Within r2SCAN with HSE06 band edges, Ge-site Fe (Fe_Ge) in wurtzite-derived CdGeN2 (remark: further charges may be stable) is found to have a zero-phonon transition energy for electron capture by the q = +2 defect of 1.42 eV, a structural relaxation energy after a defect of charge +2 captures an electron of 0.27 eV, a ⟨ħω⟩ (e⁻ capture, initial q = +2) of 75 meV, a lower bound to the Huang-Rhys S factor for electron capture at a centre in charge state +2 of 3.7, a classical activation energy for non-radiative electron capture by a centre of charge +2 of 1.19 eV and a luminescence peak if a centre of charge +2 captures an electron radiatively of 1.14 eV.